| Formula | Space group | System | Theory | Result |
|---|---|---|---|---|
| monoclinic NiMg2N2 | C2/m | under biaxial strain of +1.5% in the (001) plane | r2SCAN | a 10.57 Å; b-axis length 4.165 Å; unit-cell parameter c 6.645 Å; density ρ 3.666 g/cc; mean nearest-neighbour (NN) spacing 1.933 Å; shortest bond length from Ni to its first coordination sphere 1.793 Å |
| tetragonal Cu5AuPt2 | I4/mmm | - | r2SCAN | a 5.465 Å; unit-cell parameter c 7.130 Å; density ρ 14.11 g/cc; mean nearest-neighbour (NN) spacing 2.629 Å |